crystal  symmetry  system  theory  remark  result  experiment
Zn<sub>3</sub>GeO<sub>4</sub>  No. 8  pressurized to 3 GPa  rev-vdW-DF2  -  density 5.699 g/cm^3; mean nearest-neighbor separation 1.974 angstrom; average Zn-site bond length (first coordination sphere) 2.202 angstrom  -
Ca<sub>3</sub>AsBiO<sub>7</sub>  No. 107  -  PBE+D3(BJ)  -  density 4.922 g/cm^3; mean nearest-neighbor separation 2.093 angstrom; cell parameter a 4.069 angstrom; lattice parameter c 21.04 angstrom; ⟨d⟩ from the Bi site to its 6 NNs 2.127 angstrom  -
ScCo<sub>4</sub>Si  No. 187  -  DFT (PBE)  -  density 6.588 g/cm^3; mean nearest-neighbor separation 2.431 angstrom; cell parameter a 4.883 angstrom; lattice parameter c 3.768 angstrom; ⟨d⟩ from the Sc site to its 18 NNs 2.996 angstrom  -
calcium hexaboride  No. 221  biaxially strained by +1.6% in the (110) plane  DFT (PBE)  -  density 2.393 g/cm^3; mean nearest-neighbor separation 1.879 angstrom; minimum first-shell coordination distance d<sub>min</sub> of B 1.679 angstrom; longest B–neighbour distance in the first coordination sphere 1.763 angstrom; ε<sub>zz</sub> (z normal to the (110) plane) -1.135 %  unstrained CaB6 (Pm-3m): density 2.49 g/cm³ (298 K)
HfSiC<sub>2</sub>  No. 186  -  DFT (PBEsol)  -  density 7.399 g/cm^3; mean nearest-neighbor separation 1.964 angstrom; cell parameter a 3.280 angstrom; lattice parameter c 11.11 angstrom; ⟨d⟩ from the Hf site to its 4 NNs 2.120 angstrom  -
PtIrSi<sub>2</sub>  No. 11  -  DFT (PBE)  -  density 12.34 g/cm^3; mean nearest-neighbor separation 2.423 angstrom; cell parameter a 5.473 angstrom; lattice constant b 3.580 angstrom; lattice parameter c 6.095 angstrom; β angle of the conventional unit cell 90.65 degrees  -
Pd<sub>3</sub>Cu<sub>3</sub>Sb<sub>2</sub>  No. 25  -  DFT-LDA  -  density 10.61 g/cm^3; mean nearest-neighbor separation 2.655 angstrom; cell parameter a 4.432 angstrom; lattice constant b 5.719 angstrom; lattice parameter c 4.654 angstrom; average Pd-site bond length (first coordination sphere) 2.751 angstrom  -
orthorhombic Ba1 La1 Li10  Pmmm, No. 47  -  DFT (PBEsol)  -  density 1.839 g/cm^3; mean nearest-neighbor separation 2.943 angstrom; cell parameter a 4.907 angstrom; lattice constant b 7.565 angstrom; lattice parameter c 8.406 angstrom; average Li-site bond length (first coordination sphere) 3.179 angstrom  -
CsCl-type platinum manganese  -  -  DFT-LDA  not the ground state  density 14.77 g/cm^3; mean nearest-neighbor separation 2.633 angstrom; cell parameter a 3.041 angstrom; ⟨d⟩ from the Pt site to its 8 NNs 2.633 angstrom  -
ordered Mg<sub>0.4</sub>Zn<sub>0.6</sub>Te  No. 160  -  DFT (PBEsol)  -  density 4.890 g/cm^3; mean nearest-neighbor separation 2.666 angstrom; cell parameter a 4.373 angstrom; lattice parameter c 54.31 angstrom; ⟨d⟩ from the Te site to its 4 NNs 2.692 angstrom  -
Bi2CdS4  I-42d  at 6 GPa  DFT (PBE)  -  density 7.483 g/cm^3; mean nearest-neighbor separation 2.677 angstrom; minimum first-shell coordination distance d<sub>min</sub> of Cd 2.646 angstrom; longest Cd–neighbour distance in the first coordination sphere 2.646 angstrom; relative change in volume ΔV/V<sub>0</sub> -22.76 %  -
ScGa<sub>2</sub>AlN<sub>4</sub>  No. 111  -  DFT (PBE)  -  density 4.554 g/cm^3; mean nearest-neighbor separation 1.958 angstrom; cell parameter a 4.625 angstrom; lattice parameter c 4.558 angstrom; ⟨d⟩ from the Sc site to its 4 NNs 2.073 angstrom  -
ordered HfSi<sub>0.5</sub>Ge<sub>0.5</sub>  No. 47  -  DFT (PBE)  -  density 10.30 g/cm^3; mean nearest-neighbor separation 2.733 angstrom; cell parameter a 3.799 angstrom; lattice constant b 3.931 angstrom; lattice parameter c 4.941 angstrom; ⟨d⟩ from the Hf site to its 12 NNs 3.002 angstrom  -
cubic strontium zirconium oxide  No. 221  -  DFT (PBEsol)  -  density 5.347 g/cm^3; mean nearest-neighbor separation 2.236 angstrom; cell parameter a 4.130 angstrom; ⟨d⟩ from the Zr site to its 6 NNs 2.065 angstrom  density 5.48 g/cm³ (cubic, theoretical (X-ray) density), a = 4.154 Å (cubic perovskite)
Au6SnGe  Pmm2  -  DFT (PBE)  -  density 14.94 g/cm^3; mean nearest-neighbor separation 2.914 angstrom; cell parameter a 5.025 angstrom; lattice constant b 5.971 angstrom; lattice parameter c 5.087 angstrom; ⟨d⟩ from the Au site to its 12 NNs 3.001 angstrom  -
MnCoB<sub>2</sub>  No. 11  -  DFT (PBEsol)  -  density 7.207 g/cm^3; mean nearest-neighbor separation 1.951 angstrom; cell parameter a 3.970 angstrom; lattice constant b 3.005 angstrom; lattice parameter c 5.234 angstrom; β angle of the conventional unit cell 90.66 degrees  -
RuNiCu  No. 156  -  DFT (PBE)  -  density 9.947 g/cm^3; mean nearest-neighbor separation 2.538 angstrom; cell parameter a 2.612 angstrom; lattice parameter c 6.309 angstrom; ⟨d⟩ from the Ru site to its 12 NNs 2.611 angstrom  -
Y<sub>2</sub>Ga<sub>3</sub>N<sub>5</sub>  No. 139  -  DFT (PBEsol)  -  density 6.442 g/cm^3; mean nearest-neighbor separation 2.031 angstrom; cell parameter a 3.315 angstrom; lattice parameter c 21.44 angstrom; ⟨d⟩ from the Ga site to its 6 NNs 2.232 angstrom  -
Ag<sub>3</sub>Al<sub>3</sub>AuSb  No. 25  -  DFT (PBEsol)  -  density 8.252 g/cm^3; mean nearest-neighbor separation 2.690 angstrom; cell parameter a 3.943 angstrom; lattice constant b 8.539 angstrom; lattice parameter c 4.323 angstrom; average Al-site bond length (first coordination sphere) 2.932 angstrom  -
PbCdGeSe<sub>4</sub>  No. 82  -  DFT (PBEsol)  -  density 5.544 g/cm^3; mean nearest-neighbor separation 2.496 angstrom; cell parameter a 6.770 angstrom; lattice parameter c 9.254 angstrom; ⟨d⟩ from the Se site to its 3 NNs 2.659 angstrom  -
TaSi3C2Ge2  P3m1  -  rev-vdW-DF2  -  density 6.034 g/cm^3; mean nearest-neighbor separation 2.068 angstrom; cell parameter a 3.135 angstrom; lattice parameter c 14.05 angstrom; average Ta-site bond length (first coordination sphere) 2.314 angstrom  -
Na2VNbO6  Fm-3m  -  DFT (r2SCAN)  -  density 4.224 g/cm^3; mean nearest-neighbor separation 2.042 angstrom; cell parameter a 7.660 angstrom; ⟨d⟩ from the Na site to its 12 NNs 2.709 angstrom  -
ordered Ga<sub>0.5</sub>Al<sub>0.5</sub>Sb  No. 156  -  DFT (PBE)  -  density 4.689 g/cm^3; mean nearest-neighbor separation 2.692 angstrom; cell parameter a 4.388 angstrom; lattice parameter c 14.45 angstrom; ⟨d⟩ from the Sb site to its 4 NNs 2.695 angstrom  -
Fe2Co2Pd3  I4mm  -  DFT (PBE)  -  density 9.833 g/cm^3; mean nearest-neighbor separation 2.558 angstrom; cell parameter a 2.731 angstrom; lattice parameter c 24.85 angstrom; ⟨d⟩ from the Pd site to its 12 NNs 2.725 angstrom  -